First-principles data

When the reaction Ge-O-H* + SiH3(NiPr2) → Ge-O-SiH3* + HNiPr2 (next cycle's ligand exchange; following O-H* + GeCl4 → O-GeCl3* + HCl and then O-GeCl3* + H2O → O-GeCl2(OH)* + HCl and then O-GeCl2(OH)* + H2O → O-GeCl(OH)2* + HCl and then O-GeCl(OH)2* + H2O → O-Ge(OH)3* + HCl; the grafted Ge is bonded to one O of the surface) on α-cristobalite SiO2(101) at a hydroxyl coverage of 4.9 nm⁻² (one OH per silanol Si) (1.63 nm² cell) is calculated with HSE06-D3(BJ)//r2SCAN+rVV10 (remark: r2SCAN+rVV10 missed its lab check on barriers; a higher saddle may lie on the way; the saddle covers only a later part of the step), the activation barrier (largest rise from a minimum to a saddle) is 0.29 eV, the transition-state energy (relative to the separated reactants) is -0.64 eV and the overall barrier (largest rise from any state to a later one, desorption included) is 0.67 eV.